Formula & Space group & Case & Functional & WF [eV] \\
\hline
orthorhombic CaYCu$_{2}$Ga$_{4}$ & Amm2, orthorhombic & (010) facet, t$_{film}$ = 10.6 Å & r2SCAN & 3.9 \\
orthorhombic LaAuInGa$_{2}$ & Imm2, orthorhombic & (100) facet, t$_{film}$ = 4.3 Å & r2SCAN & 4.2 \\
rock-salt YS & Fm-3m & (001) surface, 16.4 Å film & LDA & 2.7 \\
TiRu3Al2 & - & (010) film, about 13 Å thick ({110} on the underlying cubic axes), with Ga for the outermost Al & HSE03 & 4.7 \\
trigonal Ta$_{3}$Cu$_{2}$Al$_{3}$ & P3m1, trigonal & (11$\bar{2}$0) facet, t$_{film}$ = 6.5 Å & HISS & 4.5 \\
MgSc5Ir4 & P4/mmm & (110) surface, 4.4 Å film & PBEsol & 3.7 \\
monoclinic V$_{4}$W$_{5}$ & C2/m, monoclinic & (010) facet, t$_{film}$ = 6.5 Å & r2SCAN & 4.9 \\
Ba3Mg2 & P4/mmm & (110) surface, 12.1 Å film & PBEsol & 2.5 \\
monoclinic VP$_{4}$ & C2/m, monoclinic & (001) facet, t$_{film}$ = 14.6 Å & r2SCAN-L & 5.3 \\
hexagonal ScPtNiGa & P6$_{3}$mc, hexagonal & (10$\bar{1}$0) facet, t$_{film}$ = 10.8 Å & PBEsol & 3.9 \\
LaYNiCu & Amm2 & (010) surface, 11.3 Å film & HSE06 & 3.1 \\
triclinic Pt$_{2}$Au$_{2}$Cu$_{3}$ & P$\bar{1}$, triclinic & (010) facet, t$_{film}$ = 10.7 Å & r2SCAN & 5.1 \\